Simulation summary

Ag₂ZnSiS₂Te₂ in Fmm2, no. 42; optB88-vdW; computed VBM–CBM gap 0.00 eV
cubic Laves phase NbCo₂, silicon replacing cobalt (Si_Co), 1/16 substitution; r²SCAN-L; density of electronic states g(E) within roughly 0.4 eV on either side of the Fermi level 1.434 states/eV per atom
K₃CuC₄N₄ in R3c, no. 161, neutral potassium interstitial (Kᵢ), 48-atom supercell, referenced to the pure elements; SevenNet-0 (machine-learned potential); formation energy E_f -0.56 eV
SrCuS2 in Cmcm; PBEsol; mean atomic volume 22.2 Å^3/atom
Mg₂CdZn₂Te₅ in I4̄m2, no. 119; PBEsol; computed VBM–CBM gap 1.34 eV
LiSrCrF₆ in P312, no. 149, neutral hydrogen interstitial defect (Hᵢ), simulation box of 27 atoms; RS-DDH (remark: doubtful); computed max. energy gap near EF 5.722 eV
Ca₂Rh₄InSb₃ in C222, no. 21, lead replacing antimony (Pb_Sb) (4-fold site), 1/9 substitution; r²SCAN+SOC; density of electronic states g(E) within roughly 0.4 eV on either side of the Fermi level 0.573 states/eV per atom
ZrPdGe in Pnma, Ti substituting for Zr, 25% Ti; r²SCAN; lattice parameter a 6.644 Å; b-axis length 3.929 Å; c-axis length 7.694 Å; avg. dopant–NN distance (15 neighbors) 3.062 Å; change in cell volume per atom -2.324 %